Simulation summary

* MgPd5Cu2 in I4/mmm, No. 139: r²SCAN mean atomic volume 14 Å³/atom